DFT results

| compound | symmetry | method | elastic constant C44 [GPa] | Poisson's ratio (Hill average) | longitudinal speed of sound in a polycrystal [km/s] | transverse speed of sound in a polycrystal [km/s] | elastic Debye temperature [K] |
|---|---|---|---|---|---|---|---|
| GaNi2SbZr2 | I-42d | SevenNet-l3i5 (machine-learned potential) | 26.53 | 0.370 | 4.854 | 2.206 | 278.7 |
| MoNb4W5 | P4/mmm | SevenNet-l3i5 (machine-learned potential) | 53.49 | 0.394 | 4.840 | 2.028 | 266.4 |
| BaPd2GeAs | I4/mmm | DFT (PBEsol) | 47.16 | 0.320 | 4.191 | 2.159 | 263.7 |
| Cl6CrCsV | P312 | PET-OMat-S (machine-learned potential) | 5.36 | 0.310 | 3.307 | 1.734 | 184.6 |